{"formula": "NpSr₂Na₂O₆", "sg": "C2/m", "xc": "r2SCAN+U", "nearest-neighbour bond length d(Np–O) [Å]": 2.05, "nearest-neighbour bond length d(Na–O) [Å]": 2.39, "nearest-neighbour bond length d(Sr–O) [Å]": 2.47}
{"formula": "CsTi₃O₁₉P₅", "sg": "Cm", "xc": "r2SCAN", "effective hole mass along a direction tilted 2° from the c axis [m_0]": 2.2, "hole effective mass at 2° from the a* axis [m_0]": 11, "b-axis hole mass mh,b [m_0]": 31}